Computed values

| crystal | symmetry | method | remark | result |
|---|---|---|---|---|
| triclinic HgGa2Te2Se2 | P1, No. 1 | SevenNet-l3i5 (machine-learned potential) | - | cell volume per atom 30.7 Å³ per atom |
| tetragonal WPt6Ga | P4/mmm, No. 123 | PET-OMat-S (machine-learned potential) | without LO-TO splitting | maximum zone-center phonon frequency (no LO-TO splitting) 175 cm⁻¹ |